DFT results

[r2SCAN] Ga3GeCN3 in Pm, external pressure of 4.5 GPa: wavenumber of the lowest-lying optical phonon at the Brillouin zone centre (negative if imaginary) = 142.4 cm-1, mean high-frequency relative permittivity = 5.822, polarization-averaged long-wavelength refractive index = 2.413
[vdW-DF-cx] ZnTl2 in I4/mcm: wavenumber of the lowest-lying optical phonon at the Brillouin zone centre (negative if imaginary) = 44.25 cm-1